1. Cu(111) (clean surface), reaction [CH3O3S]* + Ru(tmm)(CO)3 → [CH3O3S]Ru(tmm)(CO)2* + CO (Ru(tmm)(CO)3 = tricarbonyl(trimethylenemethane)ruthenium) at a full inhibitor layer of methanesulfonic acid (bound by MeSO3H → CH3SO3* + ½ H2; 5.4 per nm²), less one molecule per cell,, lateral cell area 1.48 nm², under 10 Pa of gas: transition-state theory on rev-vdW-DF2//r2SCAN+rVV10 (remark: not checked against measurements; the reference layer relaxed to a lower form; with estimated vibrations) log10 of the net turnover frequency in s⁻¹ at 150 °C, neglecting competing reactions -17.1, log10 of the net turnover frequency in s⁻¹ at 250 °C, neglecting competing reactions -14.0, log10 of the net turnover frequency in s⁻¹ at 350 °C, neglecting competing reactions -11.9
2. non-crystalline HfO$_2$ with 6.7 surface OH groups per square nanometer, reaction [C4H9S]* + ZnEt2 → Et* + [C4H9S]ZnEt (ZnEt2 = diethylzinc) at a full inhibitor layer of butanethiol (bound by BuSH + OH* → C4H9S* + H2O; 3.3 per nm²), lateral cell area 1.19 nm², under 10 Pa of gas: transition-state theory on ωB97M-V//r2SCAN+rVV10 (remark: not checked against measurements; from a constrained structure, not a true saddle; in the adsorbed product the ligand only bridges to the surface; one patch of a glass that a learned potential made; the constraint may raise the top; with estimated vibrations) log10 of the net turnover frequency in s⁻¹ at 150 °C, neglecting competing reactions -5.0, log10 of the net turnover frequency in s⁻¹ at 250 °C, neglecting competing reactions -3.1, log10 of the net turnover frequency in s⁻¹ at 350 °C, neglecting competing reactions -1.9
3. TiN(100) (clean surface), reaction Mo(CO)6 → Mo(CO)5* + CO* at a full inhibitor layer of hexafluoroacetylacetone (enol) (bound by Hhfac → C5HO2F6* + ½ H2; 2.8 per nm²), lateral cell area 1.78 nm², under 10 Pa of gas: transition-state theory on optB88-vdW//r2SCAN+rVV10 (remark: not checked against measurements; from a constrained structure, not a true saddle; its electronic state is in doubt; the final products' energy is unknown; with estimated vibrations) log10 of the net turnover frequency in s⁻¹ at 150 °C, neglecting competing reactions -56.0, log10 of the net turnover frequency in s⁻¹ at 250 °C, neglecting competing reactions -45.7, log10 of the net turnover frequency in s⁻¹ at 350 °C, neglecting competing reactions -38.7
4. non-crystalline SiO$_2$ with 4.1 surface OH groups per square nanometer, reaction C8H18O3P* + H2O → OctPO3H2 + OH* at a full inhibitor layer of octylphosphonic acid (bound by OctPO3H2 + OH* → PC8H18O3* + H2O; 4.1 per nm²), lateral cell area 1.45 nm², under 10 Pa of gas: transition-state theory on optB88-vdW//r2SCAN+rVV10 (remark: r2SCAN+rVV10 missed its lab check on layers' densities and losses; a higher saddle may lie on the way; no saddle was found; one patch of a glass that a learned potential made; the loss may only thin the layer; the reference surface relaxed to a lower form; the slab has a lower form) log10 of the net turnover frequency in s⁻¹ at 150 °C, neglecting competing reactions -5.6, log10 of the net turnover frequency in s⁻¹ at 250 °C, neglecting competing reactions -2.5, log10 of the net turnover frequency in s⁻¹ at 350 °C, neglecting competing reactions -0.4, log10 of the net turnover frequency in s⁻¹ at 450 °C, neglecting competing reactions 1.1
5. bare Ru(0001), reaction AlHMe2 → AlHMe* + Me* (AlHMe2 = hydridodimethylaluminium), 1.01 nm² cell, gas at 10 Pa: transition-state theory on r2SCAN+rVV10 (remark: this method missed its lab check on sticking probabilities; an upper limit; no saddle was found; other bonds change too) log10 of the net turnover frequency in s⁻¹ at 150 °C, neglecting competing reactions 4.5, log10 of the net turnover frequency in s⁻¹ at 250 °C, neglecting competing reactions 4.5, log10 of the net turnover frequency in s⁻¹ at 350 °C, neglecting competing reactions 4.4, log10 of the net turnover frequency in s⁻¹ at 450 °C, neglecting competing reactions 4.4
6. W(110) (clean surface), reaction HfCl4 → HfCl3* + Cl* at a full inhibitor layer of (tert-butyl)(dimethylamino)dimethylsilane (bound by SiMe2(tBu)(NMe2) → SiC8H20N* + ½ H2; 2.0 per nm²), less one molecule per cell,, lateral cell area 1.48 nm², under 10 Pa of gas: transition-state theory on rev-vdW-DF2//r2SCAN+rVV10 (remark: not checked against measurements; the product can fall back, so it assumes a further step that takes 1 s; with estimated vibrations) log10 of the net turnover frequency in s⁻¹ at 150 °C, neglecting competing reactions -4.5, log10 of the net turnover frequency in s⁻¹ at 250 °C, neglecting competing reactions -3.6, log10 of the net turnover frequency in s⁻¹ at 350 °C, neglecting competing reactions -2.9